| formula | theory | remark | result |
|---|---|---|---|
| symmetric Σ9(114) grain boundary with tilt axis [11̄0] in FCC Ir | LAK + Landauer transport | the same calculation in r2SCAN missed its lab check; a lower structure may exist | specific resistance 0.573 fΩ m²; average electron reflection coefficient 53.6 %; specific Landauer conductance (per unit area) 0.9355 ×10¹⁵ S/m² |
| asymmetric 48.6° grain boundary (2 -5 0)/(-14 -1 8) (Σ87) in fcc Rh | PBEsol + Landauer transport | the same calculation in r2SCAN missed its lab check | specific resistance 0.445 fΩ m²; mean reflection coefficient for electrons arriving from the (2 5̄ 0) grain 51.1 %; mean reflection coefficient for electrons arriving from the (1̄4 1̄ 8) grain 50.9 %; specific Landauer conductance (per unit area) 1.146 ×10¹⁵ S/m² |
| Σ19 (532)[-111] symmetric tilt grain boundary in fcc Al | LAK + Landauer transport | the same calculation in r2SCAN missed its lab check | specific resistance 0.363 fΩ m²; average electron reflection coefficient 33.4 %; specific Landauer conductance (per unit area) 0.9197 ×10¹⁵ S/m² |